Computed values

Task: estimate the r2SCAN ΔSCF on r2SCAN+rVV10 geometries result for a C atom (in C9H21O3Ti; bonded to H, O and 2 C; one of 3 alike) of the adsorbed product of the step O-H* + Ti(OiPr)4 → O-Ti(OiPr)3* + iPrOH on monoclinic HfO2(001) hydroxylated to 7.6 bridged OH groups/nm² (coverage 0.95 × 10¹⁴ cm⁻²) (remark: its lab check passed, but had no case like this; the product may have lower forms).
Answer: C 1s core ionization energy (relative to the vacuum level of the surface with no adsorbate, calibrated using one experimental peak) 291.43 eV

Task: estimate the HSE06 ΔSCF on r2SCAN+rVV10 geometries result for a surface C atom (bonded to 3 H, and to C of the adsorbate; 0.2 Å above the adsorbate-free surface's top heavy atom) beside reacted MeCHO (turned into C3H7O (with CH3 from the slab, on Si)) on amorphous SiO2 terminated with 2.1 OSiMe3 and 2.1 OH per nm² (coverage 0.69 × 10¹⁴ cm⁻²) (remark: its lab check passed, but had no case like this; one small patch, and a learned potential made the glass; the surface is metastable, as it has a lower form; other products may be lower).
Answer: C 1s core ionization energy (relative to the vacuum level of the surface with no adsorbate, calibrated using one experimental peak) 289.37 eV